Computed values

Calculations on Hf4N3 (space group I-43m) with r2SCAN meta-GGA yield a crystal density of 13.57 g/cm³, an energy relative to competing phases of 67 meV/atom, an E_coh of 7.32 eV/atom and an electronic DOS g(EF) of 0.48 per eV per atom.
Calculations on (NH4)2BiTeF3 (space group P3m1) with optB86b-vdW yield a crystal density of 3.64 g/cm³ and an energy relative to competing phases of 39 meV/atom.
Calculations on Sc2MgNi (space group F-43m) with r2SCAN meta-GGA yield a crystal density of 3.99 g/cm³, an energy relative to competing phases of 259 meV/atom and an E_coh of 3.62 eV/atom.
Calculations on MgZn2S3 (space group I-4m2) with r2SCAN+rVV10 yield a crystal density of 3.41 g/cm³, an energy relative to competing phases of 32 meV/atom and an E_coh of 3.59 eV/atom.
Calculations on cesium hydrosulfide (CsSH) (space group I4/m) with r2SCAN meta-GGA yield a crystal density of 3.50 g/cm³, an energy relative to competing phases of -183 meV/atom and an E_coh of 2.93 eV/atom.
With r2SCAN meta-GGA, we obtain for Ac2Ti2O7 (space group Cmc2_1) a crystal density of 7.51 g/cm³ and an E_coh of 6.94 eV/atom.
With r2SCAN+rVV10, we obtain for K2CdBr2Cl2 (space group Ama2) a crystal density of 3.15 g/cm³, an energy relative to competing phases of 55 meV/atom and an E_coh of 2.96 eV/atom.
With r2SCAN meta-GGA, we obtain for TaAsP (space group C2/m) a crystal density of 9.39 g/cm³, an E_coh of 5.35 eV/atom and an electronic DOS g(EF) of 0.076 per eV per atom.
With r2SCAN+rVV10, we obtain for Bi3ScS6 (space group R-3) a crystal density of 5.51 g/cm³, an energy relative to competing phases of 62 meV/atom and an E_coh of 3.86 eV/atom.
With r2SCAN meta-GGA, we obtain for BeSiS3 (space group P4_2/mnm) a crystal density of 2.34 g/cm³, an energy relative to competing phases of 34 meV/atom and an E_coh of 4.38 eV/atom.
With r2SCAN meta-GGA, we obtain for Be2Ge3O8 (space group C2/m) a crystal density of 5.29 g/cm³ and an E_coh of 5.39 eV/atom.
With r2SCAN meta-GGA, we obtain for Re3Os4Pt (space group P-6m2) a crystal density of 21.95 g/cm³, an energy relative to competing phases of 25 meV/atom, an E_coh of 7.71 eV/atom and an electronic DOS g(EF) of 0.38 per eV per atom.
With r2SCAN meta-GGA, we obtain for CdSb2O4 (space group P4_2/mbc) a crystal density of 5.58 g/cm³, an energy relative to competing phases of 5 meV/atom and an E_coh of 3.85 eV/atom.
Calculations on Ag2AuGe5P6 (space group I-42m) with r2SCAN+rVV10 yield a crystal density of 5.86 g/cm³, an energy relative to competing phases of 14 meV/atom and an E_coh of 3.75 eV/atom.
With r2SCAN meta-GGA, we obtain for NaRh3Ga2 (space group P6/mmm) a crystal density of 7.71 g/cm³, an energy relative to competing phases of 176 meV/atom, an E_coh of 4.17 eV/atom and an electronic DOS g(EF) of 0.48 per eV per atom.
With r2SCAN+rVV10, we obtain for MgMoOs2 (space group Fm-3m) a crystal density of 14.23 g/cm³, an energy relative to competing phases of 117 meV/atom, an E_coh of 6.19 eV/atom and an electronic DOS g(EF) of 0.197 per eV per atom.
With r2SCAN+rVV10, we obtain for MgSn3Se4S2Cl2 (space group P-3m1) a crystal density of 4.65 g/cm³, an energy relative to competing phases of 14 meV/atom and an E_coh of 3.55 eV/atom.
With r2SCAN+rVV10, we obtain for Cs2PbGe (space group I4_1cd) a crystal density of 5.35 g/cm³, an energy relative to competing phases of 41 meV/atom and an E_coh of 2.51 eV/atom.
Calculations on 3R-MoS2 (space group R3m) with r2SCAN+rVV10 yield a crystal density of 4.91 g/cm³, an energy relative to competing phases of -258 meV/atom and an E_coh of 5.04 eV/atom. Experimentally, MoS2 (R3m) has a density of 5.0098 g/cm³ (3R, single crystal). Experimentally, MoS2 (P63/mmc) has a cohesive energy of 5.18 eV per atom.
Calculations on TmZr3 (space group P6_3/mmc) with r2SCAN meta-GGA yield a crystal density of 7.42 g/cm³ and an electronic DOS g(EF) of 0.65 per eV per atom.
With r2SCAN+rVV10, we obtain for Cd2GeTe4 (space group I-4) a crystal density of 5.84 g/cm³, an energy relative to competing phases of 5 meV/atom and an E_coh of 2.70 eV/atom.
With r2SCAN meta-GGA, we obtain for disodium cyanamide (Na2CN2) (space group Pa-3) a crystal density of 1.92 g/cm³ and an E_coh of 4.42 eV/atom.
Calculations on NiMn3N4 (space group Pm-3m) with r2SCAN meta-GGA yield a crystal density of 6.49 g/cm³, an energy relative to competing phases of 87 meV/atom, an E_coh of 4.54 eV/atom and an electronic DOS g(EF) of 0.28 per eV per atom.
Calculations on BiZnAlSe4 (space group P4/nnc) with r2SCAN+rVV10 yield a crystal density of 5.99 g/cm³, an energy relative to competing phases of 118 meV/atom and an E_coh of 3.33 eV/atom.